DFT results

L12 Al3Sc
functional: RPBE + Boltzmann transport
remark: the same calculation in r2SCAN missed its lab check
phonon-limited resistivity at 295 K: 7.23 μΩ cm
phonon-limited resistivity at 373 K: 9.65 μΩ cm
phonon-limited resistivity at 673 K: 18.7 μΩ cm

gas-phase dissociative ionization e⁻ + BCl2(acac) → BCl(acac)⁺ + Cl + 2 e⁻, acac: acetylacetonato
functional: PBE0-D3(BJ)//ωB97X-D3(BJ)
remark: not checked against measurements
thermochemical threshold energy at 0 K: 9.47 eV

beta-Ga2O3, Li substitutional on Ga (LiGa), 4i site, CN = 4 (O), mean d = 1.85 Å
functional: r²SCAN
Bader charge of the Li atom (defect charge -2): 0.89 e

a-InGaZnO (In:Ga:Zn = 2:1:2), In atom (bonded to 6 O; 3.49 Å from the defect) at an O vacancy holding one H (charge -1; as H on metal; the missing O was bonded to 1 In, 1 Ga and 2 Zn; nearest metals Ga at 1.5 Å, In at 1.9 Å, Zn at 2.2 Å, In at 3.0 Å and In at 3.6 Å)
functional: HSE06 on r2SCAN geometries
remark: such values missed their lab check, which had only other elements; a learned potential made the glass; metals trap two of the electrons, and in HSE06 such forms are almost never as stable as charge +1
quadrupole coupling C_Q of ¹¹⁵In: 257 MHz

Si vacancy defect near the (110) Si/SiO2 interface, in Si, 4.7 Å from interface 1, site coordinated by 4 Si, E_F at the Si VBM, chemical potential referenced to Si
functional: r²SCAN
remark: one site in one model; a nearby site is lower; a lower state of another sort isn't counted; not checked against measurements
formation energy (charge +2): 4.51 eV
formation energy (charge +1): 4.19 eV

intermediate in the aqueous oxidation of the Si-Ge bond of SiHF2-GeH3 (a cluster model of SiGe) by H2O2, 3 further explicit waters, etchant at 1 mol/L, multistep oxidation; at this point: adduct
functional: B3LYP-D4/C-PCM
Si-Ge distance (bond to the leaving group): 2.413 Å
Si-O distance (new bond): 1.834 Å
angle between the new bond and the bond to the leaving group: 86 degrees

clean (110) surface of tungsten, reaction Hf(OtBu)4 → Hf(OtBu)3* + OtBu* (Hf(OtBu)4 = tetrakis(tert-butoxo)hafnium) at a full inhibitor layer of butanethiol (bound by BuSH → C4H9* + S* + ½ H2; 2.7 per nm²), in-plane cell area 1.48 nm², pressure of the gas 10 Pa
functional: transition-state theory on rev-vdW-DF2//r2SCAN+rVV10
remark: not checked against measurements; the inhibitors move aside, over an unknown barrier; the product can fall back, so it assumes a further step that takes 1 s; with estimated vibrations
log10 of the net rate per site in s⁻¹, ignoring competing reactions (150 °C): -38.5
log10 of the net rate per site in s⁻¹, ignoring competing reactions (250 °C): -34.9
log10 of the net rate per site in s⁻¹, ignoring competing reactions (350 °C): -32.7

gaseous BBr, name: boron monobromide
functional: ωB97M-V//ωB97X-D3(BJ)
vertical ionization energy: 9.93 eV
adiabatic ionization energy: 9.69 eV

vacuum-separated Hf0.5Zr0.5O2 (101) slab containing 5 cation planes and constructed from the tetragonal structure (space group P42/nmc), indexing cell: 3.6 × 3.6 × 5.2 Å, cation order: alternating Hf/Zr planes, NH3 coverage: 3 per 45 Å² cell on each face
functional: r2SCAN+rVV10
remark: not checked against measurements; it may have no barrier to the lower form; some molecules are loosely bound and turn easily; sensitive to the arrangement of H; only metastable
change from the bulk in the spacing between cation layers 1 and 2 (counted from the face with the higher vacuum level): 0.6 %
change from the bulk in the spacing between cation layers 2 and 3 (counted from the face with the higher vacuum level): 0.4 %
change from the bulk in the spacing between cation layers 3 and 4 (counted from the face with the higher vacuum level): 0.9 %
change from the bulk in the spacing between cation layers 4 and 5 (counted from the face with the higher vacuum level): 1.1 %

gaseous Zr(NMe2)3(NSi2H6), NSi2H6: disilylamido
functional: PBE0-D3(BJ)
shortest Zr-N distance (centre to ligand): 2.029 Å
longest Zr-N distance (centre to ligand): 2.117 Å
intrinsic atomic orbital charge on the central Zr: 1.39 e
Bader charge on the central Zr: 2.39 e

PtCl2(CO) + N2O → PtOCl2(CO) + N2 (O transfer, gas phase)
functional: ωB97X-D3(BJ)
activation entropy at 298 K and 1 bar (from separated reactants, singlet path): -132.5 J/(mol K)
zero-point contribution to the activation enthalpy (from separated reactants, singlet path): -6.4 kJ/mol

monoclinic HfO2 (P21/c, #14), Ti-F pair (Ti_Hf–F_i), energetically preferred configuration in each charge state
functional: r²SCAN
remark: the pair may not be bound; not checked against measurements
transition level above valence band (-2/-3): 4.57 eV
pressure coefficient of the transition level's height above the valence band (-2/-3): 34 meV/GPa
pressure coefficient of the transition level's depth below the conduction band (-2/-3): -29 meV/GPa

wurtzite GaN (P63mc, #186), interstitial Co (Co_i), charge +1, spin 1, about C3v symmetry, nucleus: Co with 6 N at 2.13 to 2.41 Å and 6 Ga at 2.26 to 2.56 Å, part of the defect and with the most spin
functional: PBEsol on HSE06 geometries
remark: not checked against measurements
quadrupole coupling eQVzz/h of ⁵⁹Co: -15.9 MHz

Al(111)/w-Al0.67Sc0.33N(0001)/Al(111) capacitor in short circuit, 8 cation planes thick, ordered alloy with zigzag chains of the rarer cation, fcc Al strained to fit the film, abrupt single-domain model, with 1/3 N added for each outermost cation at its top interface, at the top electrode
functional: PBEsol with a finer k-mesh on r2SCAN+rVV10 geometries
remark: the same calculation in r2SCAN+rVV10 missed its lab check; an electrode reconstructed; includes any change in the interface's bonding
change in the electron barrier on polarization switching (pointing away from the electrode minus toward it): -0.03 eV

clean Si(001)-2×1 with +1.5% in-plane biaxial strain, reaction Si2H6(g) → SiH3* + SiH3* (dissociative adsorption; the two halves go to the two atoms of one dimer) at whichever two nearby dimer atoms give the lowest path (bare Si and bare Si), in-plane supercell area 2.44 nm²
functional: transition-state theory on HSE06-D3(BJ)//r2SCAN+rVV10
remark: r2SCAN+rVV10 missed its lab check on barriers; a lower path may exist
log10 of the rate of crossing the barrier in s⁻¹ (from the gas at 1 Torr, per free site, 400 °C): 2.1
log10 of the rate of crossing the barrier in s⁻¹ (from the gas at 1 Torr, per free site, 600 °C): 2.1
log10 of the rate of crossing the barrier in s⁻¹ (from the gas at 1 Torr, per free site, 800 °C): 2.1
log10 of the rate of crossing the barrier in s⁻¹ (from the gas at 1 Torr, per free site, 1000 °C): 2.2
log10 of the rate constant of crossing the barrier in s⁻¹ (from the adsorbed state, 400 °C): 8.0
log10 of the rate constant of crossing the barrier in s⁻¹ (from the adsorbed state, 600 °C): 9.0

elementary step CO* → C* + O* on CoSi2(110) (Co/Si-terminated)
functional: rev-vdW-DF2
remark: not checked against measurements
reaction energy (each species adsorbed separately): -0.12 eV

gas-phase reaction ReO3(OiPr) → ReO3 + OiPr
functional: ωB97M(2)//PBE0-D3(BJ)
remark: not checked against measurements
bond dissociation enthalpy at 298 K: 421.3 kJ/mol

vacuum-separated ZrO2 (112) slab containing 12 cation planes and constructed from the tetragonal structure (space group P42/nmc), hkl relative to a 3.6 Å × 3.6 Å × 5.2 Å cell, unpassivated
functional: LDA on r2SCAN+rVV10 geometries
remark: not checked against measurements
surface energy (mean of both faces): 1.83 J/m²
energy relative to the bulk monoclinic (P21/c) phase: 407.0 meV per cation
energy of the crystal that it was cut from relative to the bulk monoclinic (P21/c) phase: 54.7 meV per cation
magnitude of the difference between its faces' vacuum levels: 0.00 eV

aqueous Ge–Ge hydrolysis of the germanium model cluster Ge(GeH3)2F–GeH3, extra explicit H2O: 3, medium: pure water, mechanism: direct with no adduct
functional: PBE0-D3(BJ)/SMD//B3LYP-D4
remark: this method missed its lab check
Gibbs energy of the reactant complex relative to the separated reactants (25 °C): 20.3 kJ/mol
Gibbs energy of the transition state relative to the separated reactants (Ge-O forms, Ge-Ge breaks and H transfer, 25 °C): 149.4 kJ/mol
Gibbs energy of the product complex relative to the separated reactants (25 °C): 24.2 kJ/mol

WI4 surface species on an WSi2(112) slab (tetragonal, Si-terminated)
functional: rev-vdW-DF2
remark: this method missed its lab check; the surface itself rearranges; some starts fell apart, so it may be short-lived
adsorption energy (negative if bound): -3.86 eV
formation energy (against W(s), HI(g) and H2(g)): -4.02 eV

gas-phase reaction Hf(NMe2)3(OSiH3) → Hf(NMe2)3 + OSiH3
functional: a collision-limit estimate on PBE0-D3(BJ)
remark: not checked against measurements
log10 of an upper bound on the high-pressure rate constant in s⁻¹ (200 °C): -43.9
log10 of an upper bound on the high-pressure rate constant in s⁻¹ (300 °C): -32.9
log10 of an upper bound on the high-pressure rate constant in s⁻¹ (400 °C): -25.2

InGaZnO4 in a low-density amorphous state at 4.75 g/cm³, O atom (bonded to 1 In, 1 Ga and 1 Zn at 1.84 to 2.09 Å) (the higher in coupling of 2 such), quenched sample no. 2, free of defects
functional: r2SCAN with semicore states
remark: such values missed their lab check; a learned potential made the glass
quadrupole coupling C_Q of ¹⁷O: 4.39 MHz

an O vacancy near the interface of amorphous HfO2 on amorphous InGa3Zn2O8, 1.4 Å into the amorphous InGa3Zn2O8 from interface 1, at a site bonded to 2 Ga + 1 Hf, Fermi level at the VBM of amorphous InGa3Zn2O8, against O2 molecules
functional: HISS
remark: one site in one model; includes a wider rearrangement of the stack; not checked against measurements
formation energy (charge +1): 0.12 eV

aqueous [B(OH)2(OOH)-OH]⁻, unreacted, with the bond to be attacked shown as a dash
functional: ωB97M-V/SMD//B3LYP-D4
B-O Wiberg bond order (bond to the leaving group): 0.80
intrinsic atomic orbital charge on the central B: 0.90 e
intrinsic atomic orbital charge on the leaving O: -0.84 e
HOMO energy: -9.793 eV
LUMO energy (may be a diffuse state): 0.831 eV

HF-induced cleavage of the Si–H bond in a Si(OSiH3)3-H cluster representing native silicon oxide in water, associative pathway, 3 additional explicit waters, etchant concentration 1 mol/L
functional: PBE0-D3(BJ)/SMD//B3LYP-D4
remark: this method missed its lab check
Gibbs energy barrier at 25 °C (largest rise from the reactants or any minimum reached first): 79.4 kJ/mol
log10 of the Eyring rate per bond in s⁻¹ (25 °C, 1 mol/L of etchant): -1.1

a-SiC:H with 42 at.% H (modeled as Si40C44H60), one CH4 molecule, at the transition state in the bottleneck of one cell, centered 1.55 Å from the nearest atom of the unperturbed glass, shortest contact H···H 1.59 Å
functional: r2SCAN+rVV10
remark: the glass is a bond-switching model
harmonic wavenumber of the guest with the glass held still (13th highest mode): 290 cm-1
harmonic wavenumber of the guest with the glass held still (14th highest mode): 230 cm-1

CH3NH2_ads → CH2NH2_ads + H_ads on silicon-terminated TaSi2(10-12)
functional: rev-vdW-DF2
remark: not checked against measurements
reaction energy (each species adsorbed separately): -0.29 eV

BN (F-43m, #216), C-vacancy pair (CB–VB), energetically preferred configuration in each charge state
functional: r²SCAN
remark: not checked against measurements
lowest principal value of the elastic dipole (positive if it expands the crystal) (charge -2, Fermi level at the valence band top): 1.6 eV
middle principal value of the elastic dipole (positive if it expands the crystal) (charge -2, Fermi level at the valence band top): 3.2 eV
highest principal value of the elastic dipole (positive if it expands the crystal) (charge -2, Fermi level at the valence band top): 5.4 eV

gaseous CoMe⁻, quartet, anion of: methylcobalt
functional: ωB97M-V//ωB97X-D3(BJ)
remark: the doublet is spin-contaminated, so the true gap may differ much; a ground state's spin is unsure
electronic energy of the doublet relative to the quartet: 0.35 eV

gas-phase dissociative ionization e⁻ + MoOCl(OEt) → MoO(OEt) + Cl⁺ + 2 e⁻
functional: CCSD(T)//ωB97X-D3(BJ)
remark: not checked against measurements; some of this molecule's thresholds have a large triples correction
thermochemical threshold energy at 0 K: 17.19 eV

clean NiAl(110), reaction Hf(NMe2)4 → C8H23HfN4* + H* (by C-H scission; Hf(NMe2)4 = tetrakis(dimethylamido)hafnium), in-plane cell area 0.92 nm², pressure of the gas 10 Pa
functional: transition-state theory on rev-vdW-DF2//r2SCAN+rVV10
remark: this method missed its lab check on sticking probabilities; crowded by its periodic images; with estimated vibrations
Arrhenius activation energy of the reaction from the adsorbed state (250 °C): 0.86 eV
log10 of the rate constant of the reaction from the adsorbed state in s⁻¹ (250 °C): 4.8
log10 of the reverse rate constant in s⁻¹ (250 °C): 7.7
log10 of the reaction probability per collision (250 °C): -0.1

the reaction Ti(cyclo[CCHCHCHCH])(N(CH3)2)3* → Ti(N(CH3)2)3* + cyclo[CCHCHCHCH]* on N/Ti-terminated TiN(100)
functional: harmonic transition-state theory on r2SCAN+rVV10//rev-vdW-DF2
remark: the same calculation in rev-vdW-DF2 missed its lab check on barriers; no saddle, and the path may rise further
log10 of the forward rate constant in s⁻¹ (200 °C): 4.2
log10 of the forward rate constant in s⁻¹ (300 °C): 5.7
log10 of the forward rate constant in s⁻¹ (400 °C): 6.7
log10 of the backward rate constant in s⁻¹ (300 °C, per site at unit coverages): 12.8